First-principles data

1. orthorhombic strontium arsenide Sr3As4 (space group Fdd2, #43), temperature: 900, carriers: holes, doping: 19: r2SCAN hole mobility μ_h at 900 K along the second-highest-mobility axis (AMSET) 2 cm²/(V s), relative contribution of polar optical phonons to hole scattering in the pure crystal at 900 K 95 %, Fröhlich scattering rate for holes in the pristine material at 900 K 376.7 per ps, AMSET carrier mobility at a p-type doping level of 10¹⁹ cm⁻³ and T = 900 K 2 cm²/(V s), electrical conductivity σ computed with AMSET for 10¹⁹ cm⁻³ hole doping at 900 K 3 S/cm, AMSET best-axis power factor S²σ at optimal hole doping at 900 K 7.7 μW/(cm K²)